DFT results

unsupported 6-cation-layer Hf₀.₅Zr₀.₅O₂ (101) slab cleaved from the tetragonal P42/nmc phase, Miller indices referred to a 3.6 × 3.6 × 5.2 Å cell, Hf and Zr alternating plane by plane, unpassivated, 2 Ga on Hf sites and 1 O vacancy per 45 Å² surface cell, dopants in the central layers by r2SCAN on r2SCAN+rVV10 geometries (remark: not checked against measurements; the doped film is only metastable) => energy of solution per Ga ion, β-Ga₂O₃ taken up, monoclinic HfO₂ given off 0.852 eV per Ga, vacuum-level step change abs(ΔE_vac(doped) − ΔE_vac(undoped)) 0.08 eV
freestanding rutile-type SnO₂ (P42/mnm) nanosheet with (110) faces and a thickness of 6 cation layers, 2×1, bare, 2 Ga for Sn and 1 O vacancy per cell (43 Å²), dopants in the cation layer just beneath the outermost one by r2SCAN+rVV10 (remark: not checked against measurements) => solution energy (taking up β-Ga2O3 and giving off rutile SnO2) 0.952 eV per Ga, doping-induced shift of the dopant-side vacuum level relative to the far-side vacuum level 0.00 eV